| formula | symmetry | case | theory | remark | result |
|---|---|---|---|---|---|
| scandium sulfide Sc3S4 | No. 2 | Se_S defect (4-fold site), 1-in-16 replacement | BEEF-vdW | doubtful: it includes the strain energy of another functional's geometry | substitution energy 0.6 eV |
| ZrIr intermetallic | No. 11 | Zr_Ir^× defect (14-fold site), 32-atom simulation cell | DFT-PBEsol | - | electronic DOS in a window of about ±0.4 eV centered on the Fermi energy 0.635 states/eV per atom |
| Pd2Ni | - | (001) film, about 12 Å thick ({110} on the underlying cubic axes) | DFT-PBEsol | - | electronic DOS in a window of about ±0.2 eV centered on the Fermi energy 1.688 states/eV per atom; spin polarization P close to the Fermi level -73.99 %; maximum atom-resolved spin moment 0.943 μ_B |
| magnesium gallium tin nitride MgGa2SnN4 | No. 6 | P_N defect (next to 3 Ga and 1 Mg), 1-in-16 replacement | hybrid DFT (HSE06) | - | calculated largest eigenvalue gap in the neighborhood of the Fermi level 1.871 eV; calculated HOMO-LUMO energy gap ΔEHL 1.871 eV |
| hafnium niobium vanadium nitride Hf2NbVN4 | No. 8 | - | DFT-PBEsol | - | volume per atom 11 A^3/atom |
| Mg2Al2Se5 | P-3m1 | sheet, 1 layer | HSE12s | - | calculated Eg 2.4 eV |
| RbVBr3 | - | (10-10) film, about 13 Å thick, with Na for the outermost Rb | hybrid DFT (HSE06) | - | maximum atom-resolved spin moment 2.663 μ_B |
| perovskite LaTiO3 | No. 62 | Cd_La defect, doped with 12.5% cadmium | rev-vdW-DF2 | - | electronic DOS in a window of about ±0.4 eV centered on the Fermi energy 0.399 states/eV per atom |
| Mg2Zn2SnSiO8 | C2/m | - | SevenNet-0 (machine-learned potential) | - | arithmetic mean of the Voigt and Reuss shear moduli 55.45 GPa; isotropic Young's modulus in the Voigt–Reuss–Hill (VRH) scheme 148.0 GPa; Γ-point frequency of the computational cell's topmost phonon branch 650.4 1/cm; MgZnSnO4–MgZnSiO4 mixing energy (Imma endmembers as reference) 22.15 meV atom⁻¹; ν (Hill average) 0.334; longitudinal sound speed in the polycrystalline material 6.795 km/s |
| magnesium manganese fluoride MgMn2F6 | No. 148 | (0001) facet, 10.1 Å thick | PBEsol+SOC | - | maximum atom-resolved spin moment 4.560 μ_B; maximum magnitude of the site-projected orbital moment 0.001 μ_B |
| hafnium tantalum carbide Hf5TaC2 | No. 156 | O_i^× defect, 32-atom simulation cell | DFT (r2SCAN) | - | greatest distance moved by any host atom 0.069 Å |
| HfRhSn | P-62c | neutral Sn vacancy, 36-atom cell | DFT (r2SCAN) | - | average displacement of first-nearest-neighbor atoms away from the defect site -0.110 Å; greatest distance moved by any host atom 0.190 Å |
| Pt3Ni4 | R3m | - | DFT (r2SCAN) | - | ΔEf 0.0 eV atom⁻¹ |
| Ni | Fm-3m | (110) surface, 7.3 Å film | WC | - | electronic DOS in a window of about ±0.2 eV centered on the Fermi energy 1.739 states/eV per atom; spin polarization P close to the Fermi level -82.76 %; maximum atom-resolved spin moment 0.785 μ_B |
| scandium zirconium oxide Sc2Zr2O7 | No. 12 | (010) facet, 4.4 Å thick | optB88-vdW | - | surface energy per unit area 1.3 J/m2 |
| VW intermetallic | No. 227 | C_i^× defect, 32-atom simulation cell | DFT (r2SCAN) | - | electronic DOS in a window of about ±0.4 eV centered on the Fermi energy 0.825 states/eV per atom |